DFT results

compound & space group & functional & result \\
\hline
Ir2Zn3 & C2/m & r²SCAN & colour CIELAB (L*) 80; colour CIELAB (a*) 0.00; colour CIELAB (b*) 1; colour CIELAB (C*) 1 \\
orthorhombic OsB2 & Pmmn & r²SCAN & resistivity times mean free path along worst axis 18.4 ×10⁻¹⁶ Ω m² \\
Au$_{2}$RhY & #119 & r²SCAN & calculated band gap with spin-orbit coupling 0.00 eV \\
C$_{12}$H$_{8}$Cl$_{2}$O$_{9}$Pb$_{2}$S$_{2}$ & #2 & r2SCAN+rVV10 & mean electron mass 4.70 m_e \\
Bi$_{2}$CaBa$_{2}$ & #36 & r2SCAN+rVV10 & hole mass (along c) 0.65 m_e; hole mass (along a) 0.86 m_e; hole mass (along b) 2.6 m_e \\
Sc8RhCu2 & C2/m & r²SCAN & plasma frequency 1.32 eV; rms Fermi velocity 1.76 ×10⁵ m/s; resistivity times mean free path 53.7 ×10⁻¹⁶ Ω m²; lowest plasma frequency 1.15 eV; highest plasma frequency 1.40 eV; resistivity times mean free path along best axis 44.1 ×10⁻¹⁶ Ω m² \\
Ga$_{2}$MgTeSe$_{6}$ & #15 & r2SCAN+rVV10 shifted to the HSE06 gap & refractive index at 589 nm (at 28° from a) 3.71; refractive index at 589 nm (along b) 3.75; refractive index at 589 nm (at 13° from c) 4.16 \\
Cu$_{4}$Ni$_{15}$Ge & #123 & r²SCAN & nearest neighbours (Ni–Cu) 2.47 Å; nearest neighbours (Ni–Ni) 2.47 Å; nearest neighbours (Ni–Ge) 2.49 Å \\
VTa$_{2}$TiC$_{4}$ & #10 & r²SCAN & elastic constant (C44) 236 GPa; elastic constant (C55) 233 GPa; elastic constant (C66) 219 GPa; elastic constant (C15) -26.6 GPa; elastic constant (C25) 12.4 GPa; elastic constant (C35) -6.6 GPa \\
Pt$_{8}$Ta & #139 & r²SCAN & states at the Fermi level 0.86 per eV per atom \\
InAu$_{2}$ & #36 & r²SCAN & unscreened plasma energy of free electrons 6.72 eV; least unscreened plasma energy over polarisations 5.88 eV; lowest plasmon 9.68 eV; plasmonic quality −ε1/ε2 at 633 nm 1.1; sunlight absorbed by an opaque piece 23 %; daylight through a 10 nm film 20 % \\
NbAgF$_{6}$ & #163 & r²SCAN & bulk over shear modulus 2.07; longitudinal sound speed 2.00 km/s; transverse sound speed 1.09 km/s; mean sound speed 1.21 km/s; Debye temperature 142 K; minimum lattice thermal conductivity 0.36 W/(m K) \\
Ba$_{2}$SbS$_{3}$ & #71 & r2SCAN+rVV10 & unscreened plasma energy of free electrons 2.80 eV; least unscreened plasma energy over polarisations 0.23 eV; lowest plasmon 0.82 eV; width of clear window above plasmon 0.00 eV; sunlight absorbed by an opaque piece 63 %; daylight through a 10 nm film 76 % \\
Cr$_{2}$BiAcO$_{6}$ & #146 & r2SCAN+U shifted to the HSE06 gap & refractive index at long wavelengths 2.34; electronic permittivity 5.46; refractive index at 589 nm 2.42; birefringence at long wavelengths 0.044; birefringence at 589 nm 0.052; Abbe number 23 \\
Al$_{4}$PtCoY$_{2}$ & #38 & r²SCAN & width of hyperbolic range 0.00 eV; mean interband ε2 from 800 to 2500 nm 26 \\
RbAg2SbSe4 & I-42m & r2SCAN+rVV10 & mean Bader basin volume (Rb) 26.4 Å³; mean Bader basin volume (Ag) 24.8 Å³; mean Bader basin volume (Sb) 21.8 Å³; mean Bader basin volume (Se) 32.9 Å³ \\